Compound, Symmetry, Method, Remark, Enthalpy of formation [eV per atom], experimental value
tetragonal Rb5AgO2Se, "P4/mmm, tetragonal", HSE06, -, -0.99, -
rhombohedral ZnP2 (zinc diphosphide), "R3m, rhombohedral", rSCAN, doubtful: it includes the strain energy of another functional's geometry, 0.20, "ZnP2 (phase not stated): formation enthalpy -101.7 kJ/mol, or -0.3513 eV/atom (298 K, relative to white phosphorus)"
cubic Fe2MnNi intermetallic, "Fm-3m, cubic", RPA@PBEsol, doubtful: it includes the strain energy of another functional's geometry, 0.09, -
orthorhombic Ni3Cu3Sn2 intermetallic, "Pmmm, orthorhombic", rev-vdW-DF2, doubtful: it includes the strain energy of another functional's geometry, -0.08, -
trigonal W2MoSe4Te2, "P3m1, trigonal", vdW-DF-C09, doubtful: it includes the strain energy of another functional's geometry, -0.36, -
trigonal LuHBrI, "P3m1, trigonal", LDA, doubtful: it includes the strain energy of another functional's geometry, -1.61, -
monoclinic strontium phosphide SrP2, "P2_1/m, monoclinic", PET-OMAD-S (machine-learned potential), -, -0.78, -
hexagonal Ti5W intermetallic, "P6/mmm, hexagonal", r2SCAN+rVV10, doubtful: it includes the strain energy of another functional's geometry, 0.06, -
tetragonal lead titanium oxide Pb2Ti2O5, "P4/mmm, tetragonal", PBEsol, -, -2.11, -
monoclinic ScSb3Se4Te2, "Cm, monoclinic", r2SCAN+D3(BJ), -, -0.60, -
monoclinic Cu2ZnZrSe3Te, "Cm, monoclinic", SevenNet-l3i5 (machine-learned potential), -, -0.56, -
rhombohedral indium bismuth selenide InBi2Se4, "R-3m, rhombohedral", rVV10, -, -0.38, -
rhombohedral SbBPAs, "R3m, rhombohedral", rev-vdW-DF2, -, -0.01, -
trigonal W2SSeTe2, "P3m1, trigonal", rev-vdW-DF2, -, -0.35, -
tetragonal Ni8Li intermetallic, "I4/mmm, tetragonal", MACE-MPA-0 (machine-learned potential), -, 0.01, -
rhombohedral gold tantalum hydride AuTaH6, "R-3m, rhombohedral", r2SCAN, -, 0.46, -
tetragonal barium titanium niobium oxide Ba2TiNbO6, "P4/mmm, tetragonal", MACE-MPA-0 (machine-learned potential), -, -3.08, -
rhombohedral barium palladium gallium arsenide Ba2Pd6GaAs, "R-3m, rhombohedral", optB86b-vdW, doubtful: it includes the strain energy of another functional's geometry, -0.64, -
CrAg3, Pm-3m, TM, -, 0.30, -
monoclinic Bi8TeSe3S2, "Pm, monoclinic", rev-vdW-DF2, -, -0.28, -
Ba4TeSI2, P-1, r2SCAN, -, -1.97, -
Ga7P2N4Sb, R3m, HSE06, doubtful: it includes the strain energy of another functional's geometry, -0.16, -
tetragonal cobalt platinum arsenide CoPtAs, "P4/nmm, tetragonal", MACE-MPA-0 (machine-learned potential), -, -0.19, -
rhombohedral Cd3Mg5Se4Te4, "R3m, rhombohedral", PBEsol, -, -0.79, -
In3Al2P4As, R3m, r2SCAN, -, -0.48, -
CrCo7, P4/mmm, PBEsol, doubtful, 0.03, -
LiTiPtGa, P-43m, PET-OMAD-S (machine-learned potential), -, -0.56, -
monoclinic In3Al2GaN5As, "Cm, monoclinic", PET-OMat-S (machine-learned potential), -, -0.24, -
monoclinic HfW2Sn intermetallic, "P2_1/m, monoclinic", PBEsol, -, 0.00, -
monoclinic tungsten niobium carbide W2Nb2C3, "C2/m, monoclinic", RPA@r2SCAN, -, -0.27, -
rhombohedral niobium tungsten selenide Nb4WSe10, "R3m, rhombohedral", PET-OMAD-S (machine-learned potential), doubtful: it includes the strain energy of another functional's geometry, -0.82, -
tetragonal Co2WAl2 intermetallic, "I4/mmm, tetragonal", PBEsol, -, 0.28, -